ZnPt (P-6m2)
functional: DFT-PBEsol
ab-plane ρ × λ: 7.542 10⁻¹⁶ Ω m²
out-of-plane (c-axis) ρλ product: 7.090 10⁻¹⁶ Ω m²

hcp titanium
functional: DFT-PBEsol
ab-plane ρ × λ: 12.46 10⁻¹⁶ Ω m²
out-of-plane (c-axis) ρλ product: 9.663 10⁻¹⁶ Ω m²

ordered Ta0.5Nb0.5Si (P-6m2)
functional: DFT-PBEsol
ab-plane ρ × λ: 12.18 10⁻¹⁶ Ω m²
out-of-plane (c-axis) ρλ product: 8.219 10⁻¹⁶ Ω m²

L12 MgAg3 (Pm-3m), under biaxial strain of -1.6% in the (001) plane
functional: DFT-r2SCAN
ab-plane ρ × λ: 8.646 10⁻¹⁶ Ω m²
out-of-plane (c-axis) ρλ product: 8.326 10⁻¹⁶ Ω m²
direction-averaged in-plane stress σip (positive for tension): -1.079 GPa

zirconium monosulfide (ZrS) (P4/nmm)
functional: DFT-r2SCAN
ab-plane ρ × λ: 6.761 10⁻¹⁶ Ω m²
out-of-plane (c-axis) ρλ product: 22.31 10⁻¹⁶ Ω m²

rock-salt ScS (Fm-3m), +2% biaxial strain in the (111) plane
functional: RPBE
ab-plane ρ × λ: 9.164 10⁻¹⁶ Ω m²
out-of-plane (c-axis) ρλ product: 9.210 10⁻¹⁶ Ω m²
strain energy Es: 5.820 meV atom⁻¹
direction-averaged in-plane stress σip (positive for tension): 2.581 GPa

hexagonal WC (P-6m2), +2% biaxial strain in the (0001) plane
functional: DFT-PBEsol
ab-plane ρ × λ: 20.70 10⁻¹⁶ Ω m²
out-of-plane (c-axis) ρλ product: 32.11 10⁻¹⁶ Ω m²
strain energy Es: 22.58 meV atom⁻¹
direction-averaged in-plane stress σip (positive for tension): 16.72 GPa

cubic titanium(II) hydride, under biaxial strain of -4.5% in the (001) plane
functional: DFT (LDA)
ab-plane ρ × λ: 16.02 10⁻¹⁶ Ω m²
out-of-plane (c-axis) ρλ product: 22.70 10⁻¹⁶ Ω m²
strain energy Es: 1.858 meV atom⁻¹
direction-averaged in-plane stress σip (positive for tension): -4.050 GPa

Au1 Mg1 (P4/nmm)
functional: DFT-PBEsol
ab-plane ρ × λ: 8.994 10⁻¹⁶ Ω m²
out-of-plane (c-axis) ρλ product: 10.78 10⁻¹⁶ Ω m²

Ag2 Cu1 Sn1 (I-4m2)
functional: DFT-PBEsol
ab-plane ρ × λ: 11.18 10⁻¹⁶ Ω m²
out-of-plane (c-axis) ρλ product: 15.45 10⁻¹⁶ Ω m²
Poisson's ratio νH in the Hill approximation: 0.394
isotropic aggregate VP: 3.761 km/s
aggregate shear-wave velocity VS: 1.570 km/s
ΘD (elastic): 206.4 K

WMoN (R3m)
functional: DFT-PBEsol
ab-plane ρ × λ: 9.385 10⁻¹⁶ Ω m²
out-of-plane (c-axis) ρλ product: 12.76 10⁻¹⁶ Ω m²

Al1 Ru2 Ta1 (P4/mmm)
functional: DFT-r2SCAN
ab-plane ρ × λ: 23.57 10⁻¹⁶ Ω m²
out-of-plane (c-axis) ρλ product: 46.04 10⁻¹⁶ Ω m²